DFT results

- cubic SbF3 (Fm-3m): mBJ electron effective mass 0.66 m_e
- trigonal CaInAs (P3m1): r²SCAN electron effective mass 0.27 m_e
- orthorhombic Rb2SnAs2 (Ibam): r²SCAN electron effective mass 0.19 m_e
- hexagonal perovskite CsMgCl3, +1% biaxial strain in the (0001) plane, other dimensions held: r²SCAN electron effective mass 0.39 m_e
- SnSi4C5 (P3m1): PBE electron effective mass 0.33 m_e
- monoclinic NaLi2Bi3S6 (C2/m): PBEsol electron effective mass 0.25 m_e
- Mg3Si2GeN6 (P31m): PBEsol electron effective mass 0.25 m_e
- Al3PAs2 (Imm2), +2% uniaxial strain along [010], other dimensions held: PBEsol electron effective mass 0.32 m_e
- BN, sheet: PBE (remark: doubtful) electron effective mass 0.95 m_e
- rhombohedral Ba2LaTaO6 (R-3), -1.5% uniaxial strain along [0001]: PBE electron effective mass 0.79 m_e
- Sr2TiSnO6 (Pmm2): r²SCAN (remark: doubtful) electron effective mass 1.04 m_e
- orthorhombic PbHg4S5 (Imm2), +2% biaxial strain in the (100) plane: PBE+D3 electron effective mass 0.56 m_e
- B5P3As2 (R3m), +1% biaxial strain in the (0001) plane: SCAN electron effective mass 0.32 m_e
- rhombohedral Na2V3Cl8 (R-3m): PBE (remark: not the ground state) electron effective mass 1.44 m_e
- rhombohedral Zn2SSe (R3m): PBEsol electron effective mass 0.13 m_e
- orthorhombic LaAlO3 (Imma), +3.6% biaxial strain in the (001) plane: PBEsol electron effective mass 0.67 m_e
- orthorhombic CsO (Immm), +3% uniaxial strain along [001]: PBEsol electron effective mass 0.59 m_e
- rhombohedral ScAlGa2O6 (R3): PBEsol electron effective mass 0.37 m_e
- GeSiO4 (C2221): PBE electron effective mass 0.63 m_e
- trigonal ScLuO3 (P3m1): r²SCAN electron effective mass 0.99 m_e
- tetragonal SrBaH4 (P4/mmm): PBE electron effective mass 0.52 m_e
- monoclinic W2Mo2S7Se (Pm): r²SCAN+rVV10 electron effective mass 0.61 m_e
- trigonal Al3SbAs2 (P3m1): PBE electron effective mass 0.09 m_e
- tetragonal Hf2ZrSiO8 (I-4m2), on the lattice of Hf2TiSiO8: PBE electron effective mass 0.65 m_e
- rhombohedral AgAlPt3O8 (R3m): PBEsol electron effective mass 1.08 m_e
- tetragonal LiCuO (I4/mmm), +3.38% shear strain between [110] and [001]: WC (remark: doubtful) electron effective mass 0.62 m_e
- monoclinic CdZn2O3 (Cm): RPBE electron effective mass 0.09 m_e
- monoclinic GaScO3 (C2/m): PBEsol electron effective mass 1.15 m_e
- orthorhombic Ba3In2O3Se3 (Imm2): PBEsol electron effective mass 0.33 m_e
- ScBi2SbTe6 (R3m), +2.4% biaxial strain in the (0001) plane: PBE+D3(BJ) electron effective mass 0.31 m_e
- rhombohedral ZnGeTi2O6 (R3): PBEsol electron effective mass 1.81 m_e
- cubic Ga4AsP3 (P-43m), +1.2% uniaxial strain along [110]: PBE electron effective mass 0.08 m_e